Computed values

When a Pb(Sn) center (site 3 of 3) in BiSe₆Sn₅ (#12) (1 of 20 replaced) is calculated with r²SCAN+rVV10 (remark: doubtful: it includes the strain energy of another functional's geometry), the ΔE_sub is -0.42 eV. When an Ir(Pt) center in CaPt₂Y (#225) (1 of 16 replaced) is calculated with DFT-HSE06, the ΔE_sub is 1.20 eV. When Lu substituting for W in 2H-WSe2 (P63/mmc) (1 in 8) is calculated with r²SCAN+D3(BJ), the ΔE_sub is -0.19 eV. When an Ag(Pd) center in GaPd₂RhSc₄ (#166) (1 of 8 replaced) is calculated with MACE-MPA-0 (machine-learned potential), the ΔE_sub is 1.25 eV.